Relaxed structures from a DFT study of the aqueous half-reaction [Ru(NH3)3(H2O)4]⁴⁺ + e⁻ ⇌ [Ru(NH3)3(H2O)3]³⁺ + H2O

They can include metastable forms and fragments. Learned potentials proposed many of the starting structures.

A dissolved species (15 H, 3 N, 3 O and 1 Ru atoms, charge +4, triplet), relaxed in B3LYP-D4 in a continuum of water:
22
pbc="F F F"
Ru 0.101 0.061 -0.104
N -0.692 1.131 1.455
H -1.296 1.885 1.096
H -1.249 0.569 2.114
H 0.071 1.573 1.988
N 0.647 -1.413 1.224
H 1.403 -1.097 1.846
H 0.98 -2.247 0.719
H -0.132 -1.721 1.825
N -1.739 -0.825 -0.351
H -2.051 -1.361 0.471
H -1.702 -1.483 -1.143
H -2.465 -0.127 -0.56
O 1.877 0.984 0.183
O -0.413 1.521 -1.392
O 0.87 -1.035 -1.617
H 0.659 -1.976 -1.778
H 2.023 1.908 -0.101
H 1.18 -0.615 -2.443
H -0.798 1.35 -2.274
H 2.731 0.509 0.21
H -0.006 2.409 -1.368

A dissolved species (17 H, 3 N, 4 O and 1 Ru atoms, charge +4, singlet), relaxed in B3LYP-D4 in a continuum of water:
25
pbc="F F F"
Ru 0.045 -0.03 0.138
N 0.042 -0.242 -1.959
H -0.311 -1.166 -2.234
H 1.007 -0.19 -2.305
H -0.5 0.474 -2.46
N 1.107 1.631 -0.535
H 0.586 2.2 -1.213
H 1.319 2.242 0.263
H 2.003 1.37 -0.966
N -1.937 -0.272 -0.481
H -2.266 0.493 -1.083
H -2.095 -1.166 -0.964
H -2.514 -0.282 0.369
O -0.803 -1.683 1.261
O -0.978 1.571 1.048
O 1.108 0.192 1.857
O 1.446 -1.511 -0.304
H -0.347 -1.838 2.108
H -0.801 -2.542 0.797
H -1.554 1.325 1.797
H -1.477 2.205 0.499
H 1.309 1.046 2.282
H 1.688 -0.507 2.214
H 1.594 -2.135 0.433
H 2.329 -1.182 -0.563

A dissolved species (17 H, 3 N, 4 O and 1 Ru atoms, charge +4, singlet), relaxed in B3LYP-D4 in a continuum of water:
25
pbc="F F F"
Ru 0.074 0.079 0.097
N 1.525 -0.881 -1.048
H 2.317 -0.241 -1.179
H 1.89 -1.724 -0.585
H 1.199 -1.152 -1.983
N -0.836 -1.749 -0.432
H -1.031 -1.853 -1.436
H -0.219 -2.524 -0.161
H -1.713 -1.883 0.086
N -1.744 0.509 -0.836
H -1.761 0.234 -1.827
H -2.547 0.08 -0.36
H -1.872 1.526 -0.782
O -1.078 1.328 1.442
O 0.12 -1.128 1.799
O 1.705 0.922 0.994
O 0.561 1.547 -1.328
H -0.543 1.898 2.025
H -1.693 0.849 2.028
H 0.181 -0.614 2.627
H 0.857 -1.77 1.825
H 1.683 1.185 1.933
H 2.291 1.527 0.501
H 0.246 2.45 -1.128
H 0.387 1.387 -2.275

A dissolved species with 12 outer waters (39 H, 3 N, 15 O and 1 Ru atoms, charge +4, triplet), relaxed in B3LYP-D4 in a continuum of water:
58
pbc="F F F"
Ru -0.53 -0.288 -0.397
N -1.115 0.953 1.137
H -1.943 1.498 0.835
H -1.367 0.452 2.009
H -0.35 1.598 1.381
N -0.018 -1.743 0.989
H 0.497 -1.33 1.78
H 0.583 -2.458 0.551
H -0.849 -2.222 1.369
N -2.504 -0.915 -0.418
H -2.752 -1.474 0.417
H -2.67 -1.488 -1.252
H -3.132 -0.096 -0.457
O 1.335 0.441 -0.305
O -0.982 1.111 -1.74
O -0.094 -1.614 -1.833
H 0.578 -2.355 -1.609
H 1.503 1.316 -0.755
H -0.04 -1.346 -2.809
H -1.562 0.917 -2.574
H 2.112 0.108 0.278
H -0.298 1.833 -1.877
O 1.51 -3.385 -0.969
H 2.464 -3.145 -0.863
H 1.481 -4.283 -1.333
O -0.055 -0.998 -4.359
H 0.691 -0.439 -4.636
H -0.019 -1.781 -4.933
O 0.17 4.293 0.37
H 0.467 3.781 1.155
H 0.541 5.181 0.488
O 1.047 2.722 -1.582
H 0.789 3.422 -0.917
H 1.565 3.151 -2.28
O 1.385 -0.17 3.238
H 1.255 0.77 2.997
H 2.141 -0.445 2.681
O -3.648 1.77 -0.016
H -4.43 1.958 0.526
H -3.689 2.409 -0.745
O 1.063 2.598 2.457
H 0.795 3.02 3.29
H 2.014 2.784 2.382
O 4.063 -2.569 -0.453
H 4.577 -2.265 -1.219
H 4.618 -3.245 -0.031
O -2.319 0.463 -3.781
H -2.531 1.182 -4.398
H -1.62 -0.072 -4.221
O -2.668 -2.291 2.127
H -2.342 -1.711 2.852
H -3.067 -3.065 2.55
O 3.242 -0.483 1.112
H 3.608 -1.248 0.6
H 3.979 0.139 1.22
O -1.397 -0.449 3.709
H -0.418 -0.497 3.739
H -1.669 -0.001 4.525

A dissolved species with 12 outer waters (41 H, 3 N, 16 O and 1 Ru atoms, charge +4, singlet), relaxed in B3LYP-D4 in a continuum of water:
61
pbc="F F F"
Ru 0.013 -0.344 -0.204
N 1.558 -1.171 -1.339
H 2.29 -0.464 -1.473
H 1.997 -1.982 -0.891
H 1.209 -1.462 -2.266
N -0.714 -2.261 -0.73
H -0.804 -2.357 -1.753
H -0.054 -2.977 -0.401
H -1.62 -2.432 -0.266
N -1.856 -0.117 -1.122
H -1.883 -0.436 -2.095
H -2.571 -0.622 -0.571
H -2.081 0.879 -1.104
O -1.27 0.757 1.146
O 0.196 -1.505 1.516
O 1.442 0.826 0.667
O 0.352 1.112 -1.68
H -0.913 1.624 1.442
H -1.579 0.247 1.941
H 0.625 -0.993 2.256
H 0.701 -2.375 1.402
H 1.587 0.687 1.649
H 2.313 0.962 0.183
H -0.033 2.007 -1.427
H 0.036 0.933 -2.616
O -2.346 -0.756 3.074
H -1.726 -1.279 3.607
H -2.954 -0.348 3.711
O -3.222 -1.911 0.676
H -3.041 -1.59 1.586
H -4.098 -2.323 0.7
O 3.604 1.02 -0.784
H 4.452 0.824 -0.356
H 3.731 1.872 -1.231
O 3.881 -3.135 0.234
H 4.13 -3.348 -0.679
H 4.077 -2.189 0.329
O -0.703 0.815 -4.084
H -0.219 1.232 -4.814
H -1.447 1.432 -3.855
O -0.579 3.347 1.794
H 0.292 3.769 1.886
H -1.221 4.009 2.098
O -2.568 2.462 -3.009
H -2.044 2.91 -2.31
H -3.004 3.173 -3.502
O -0.215 -1.886 -3.568
H -0.186 -2.461 -4.346
H -0.466 -0.996 -3.897
O 1.41 0.15 3.19
H 0.836 0.772 3.718
H 2.182 -0.072 3.732
O -0.28 1.871 4.333
H 0.083 2.463 5.01
H -0.445 2.444 3.558
O -0.76 3.401 -1.033
H -0.269 4.188 -1.315
H -0.773 3.435 -0.05
O 1.341 -3.753 0.968
H 1.314 -4.464 1.626
H 2.294 -3.612 0.737
